According to r2SCAN meta-GGA, Ca1 O11 Sn5 in Cmcm, No. 63 has a mean atomic volume of 13.8 Å³/atom.